DFT results

cubic YOH [F-43m, no. 216]; LDA; mean atomic volume 11.7 Å^3/atom
ZnAgAsO4 [Cmcm]; r2SCAN; mean atomic volume 12.1 Å^3/atom
AgCuSb (silver copper antimonide) [P4/nmm, no. 129]; vdW-DF-cx; mean atomic volume 18.7 Å^3/atom
CdSnO3 (cadmium metastannate) [P2_1/m, no. 11]; LDA; mean atomic volume 14.6 Å^3/atom